| Formula | Symmetry | Theory | Optical absorption per unit volume of a small spherical particle in water between 400 and 700 nm [μm²/μm³] | Optical absorption per unit volume of a small spherical particle in water between 700 and 1350 nm [μm²/μm³] |
|---|---|---|---|---|
| hexagonal MgRh₃Ga₂ | P6/mmm | r2SCAN | 22 | 4.7 |
| orthorhombic RuIBr₂ | Amm2 | r²SCAN+rVV10 | 12 | 1.3 |
| Mg5Ir6Sn | Cmmm | r2SCAN | 22 | 7.9 |
| rhombohedral Pd₁₅P₂ | R-3 | r2SCAN | 17 | 4.1 |
| cubic CaScNi₄ | F-43m | r2SCAN | 18 | 4.5 |
| TiS | P63/mmc | r2SCAN | 20 | 5.4 |
| orthorhombic EuAuIn₄ | Cmcm | r2SCAN | 13 | 3.4 |
| hexagonal EuAg₅ | P6/mmm | r2SCAN | 50 | 3.5 |
| tetragonal ordered CaRuGe₀.₅Si₀.₅ | P4mm | r2SCAN | 17 | 6.0 |
| La2FeN2 | I4/mmm | r2SCAN | 15 | 10 |
| tetragonal YPdSb₂ | P4/nmm | r2SCAN | 20 | 5.4 |
| LaScZn10 | Pmmm | r2SCAN | 12 | 4.8 |
| cubic Ba₂RuNbO₆ | Fm-3m | r2SCAN | 9.2 | 0.67 |
| monoclinic Y₃GeTe₂ | C2/c | r²SCAN+rVV10 | 13 | 10 |
| ZrCr2Al4 | I4/mmm | r2SCAN | 10 | 4.2 |
| tetragonal Ni₅GeSe₂ | I4/mmm | r²SCAN+rVV10 | 23 | 3.6 |
| Sr2Cu9Al | Cmmm | r2SCAN | 30 | 3.3 |
| monoclinic Rb₃Y₂HfS₆ | C2/m | r²SCAN+rVV10 | 2.2 | 5.3 |
| HoRu4B4 | I41/acd | r2SCAN | 11 | 3.4 |
| Y2CoAl | P4/mmm | r2SCAN | 12 | 6.3 |
| orthorhombic La₂Ru₄IrB₄ | Fmmm | r2SCAN | 13 | 7.0 |
| orthorhombic SrCa₂Pd | Cmcm | r2SCAN | 51 | 6.2 |
| tetragonal LiEu₂ | I4/mmm | r2SCAN | 36 | 7.6 |
| orthorhombic Mg₃GaAl | Immm | r2SCAN | 7.7 | 2.4 |